crystal	system	theory	remark	result
amorphous 3:2:1 indium-gallium-zinc oxide	Zn atom (bonded to 4 O at 1.94 to 2.04 Å), undefected host, quenched structure no. 3	r²SCAN with semicore states	such values missed their lab check; a learned potential made the glass	zinc-67 quadrupolar coupling C_Q 10.0 MHz
N substituting for O near the interface of Al2O3 on Al0.25Ga0.75N(0001)	interface 2, Al0.25Ga0.75N (000-1) (N face)/amorphous Al2O3, d = 4.5 Å into the Al2O3, site bonded to 3 Al atoms	r²SCAN	one site in one model; the same calculation in HSE06 missed its lab check	effective correlation energy U_eff at charge state 0 0.79 eV
MoS2 (molybdenum(IV) sulfide)	S recoil, 2H polytype (3 Mo neighbours), 150-atom box at 0 K on the r2SCAN+rVV10 lattice, knock-on aimed ~3° off one bond, into its partner, 3° from head-on at a bonded neighbour, 47° from the c axis, clearing the Mo atom 2.4 Å ahead by 0.1 Å	r²SCAN molecular dynamics	not checked against measurements; from the kinematics of one head-on collision with a free atom	kinematic threshold energy Eth of incident Xe ions for any lasting lattice damage 37.6 eV; minimum incident electron energy to transfer the threshold displacement energy (any surviving defect) 273 keV
ZrSSe on HfSe2 with the S plane at the interface (S-Zr-Se upward), midway between AbC AcB and AbC BaC stacking	stacking listed bottom to top, anions in uppercase, layers strained to a common in-plane lattice constant	rev-vdW-DF2	not checked against measurements	electrostatic potential offset between vacuum plateaus (top minus bottom) -67.5 mV